DFT results

CrTi5 (100) in Cmmm, 8.9 Å film by SG4 => theoretical band gap Eg 0.00 eV
VSrO3 (010) in P2_1/m, 4.0 Å film by DFT-HSE06 => theoretical band gap Eg 3.30 eV
SrCa3Zn in Cm, (010) surface, 8.2 Å film by DFT-HSE06 => theoretical band gap Eg 0.00 eV
AuRbCsCl (11-20) in R3m, 9.6 Å film by GW (G₀W₀@PBE) (remark: doubtful) => theoretical band gap Eg 5.35 eV
Sn4NiLa2 (010) in Amm2, 11.3 Å film by DFT-HSE06 => theoretical band gap Eg 0.00 eV
Na3ScF6 (sodium hexafluoroscandate) in P2_1/c, (001)-oriented surface, 12.2 Å film by HISS => theoretical band gap Eg 9.25 eV
CaLa2Ni4Ga2 in C2/m by DFT-HSE06 => theoretical band gap Eg 0.00 eV
Ir12CoNi2 in I4/m by DFT-r2SCAN => theoretical band gap Eg 0.00 eV